First-principles data

crystal	symmetry	system	functional	remark	result
CF₃CHO* → CF₃CO* + H* on Rh(211)	-	-	optB88-vdW//rev-vdW-DF2	not checked against measurements	ΔE_rxn (species adsorbed separately) -0.25 eV
GaAl₇N₈	Cm, no. 8	Ru-for-Al substitution, chemically ordered alloy, 4b site, 4 N neighbors, mean bond length 1.89 Å	r2SCAN with HSE06 band edges	-	lowest stable charge state q -2 e
free pair of neutral fluorine and cadmium atoms	-	lowest electronic state found, relative to the separated-atom limit	scalar-relativistic ωB97M-V	not checked against measurements	interaction energy at a separation of 0.5 Å 865.9 eV; interaction energy at a separation of 0.6 Å 479.9 eV; interaction energy at a separation of 0.7 Å 280.1 eV; interaction energy at a separation of 0.8 Å 170.3 eV; interaction energy at a separation of 0.9 Å 106.2 eV; interaction energy at a separation of 1 Å 67.16 eV
elementary step Al(CH₃)₂Cl₂* → Al(CH₃)Cl₂* + CH₃* on Al₃Sc(111) with mixed Al/Sc termination	-	-	rev-vdW-DF2	this method missed its lab check; a lower path, on which other bonds change too, may exist; only an estimate, as no saddle converged	Ea from the adsorbed reactant 0.85 eV